First-principles data

According to PET-OMat-S (machine-learned potential), WRuNi2 intermetallic (space group P4/mmm) has a lowest Γ-point phonon frequency excluding acoustic modes (imaginary reported as negative) of 115.1 cm⁻¹.
At the DFT (PBEsol) level, In5NAs3Sb (space group R3m) (P = 0.5 GPa) shows a calculated band gap of 0.00 eV.
According to DFT (PBEsol), HfNb2Mo (space group Immm) has a V/N of 17.7 A^3/atom.
As measured, unstrained SnO2 (P42/mnm) has a band gap of 3.6 eV (0 K). According to r2SCAN-L, rutile tin dioxide (-3.6% biaxial strain parallel to (100)) has a calculated band gap of 1.76 eV.
According to hybrid DFT (HSE06), Zr2Mo2CN3 (space group Cmmm) has a calculated band gap of 0.00 eV.
According to HISS, GaBi (gallium bismuthide) (space group Fm-3m) has a calculated band gap of 0.00 eV.
According to SevenNet-l3i5 (machine-learned potential), Pb3SnS4 (space group C2/m) (-0.75% biaxial strain in the (001) plane) has a strain energy Es of 0.834 meV/atom and an avg. in-plane stress (+ = tension) of -0.672 GPa.
At the EAM (force field) level, Zr2AgAl intermetallic (space group P4/mmm) shows a V/N of 20.6 A^3/atom.